Calculated properties

cubic Rb4CdNp3O12 (rubidium cadmium neptunium oxide) [#229]; r2SCAN; magnetic moment per atom: 0.0 Bohr magnetons per atom
orthorhombic Ca-Rh-Ga compound Ca3Rh2Ga9 [#71]; r2SCAN; Rh 4d electron count per atom (filled states): 8.5; occupied Rh 4d band centre relative to EF: -2.35 eV; Ga 4s electron count per atom (filled states): 1.1; occupied Ga 4s band centre relative to EF: -6.73 eV; Ga 4p electron count per atom (filled states): 2.4; occupied Ga 4p band centre relative to EF: -3.18 eV
tetragonal Ca-Rh-In compound CaRh2In [#123]; r2SCAN; bare conduction-electron plasma energy Ep: 4.81 eV; smallest principal Drude plasma energy ħω_p: 4.58 eV; lowest volume plasmon energy Ep: 11.94 eV; −ε′/ε″ (633 nm): 0.39; solar absorptance αs (opaque): 43 %; visible light transmittance of a 10 nm film: 32 %
Zr6PtSn [Pm-3]; r2SCAN; bare conduction-electron plasma energy Ep: 3.04 eV; lowest volume plasmon energy Ep: 16.36 eV; −ε′/ε″ (633 nm): 0.75; solar absorptance αs (opaque): 34 %; visible light transmittance of a 10 nm film: 23 %; average interband contribution to Im(ε) in the 800–2500 nm range: 54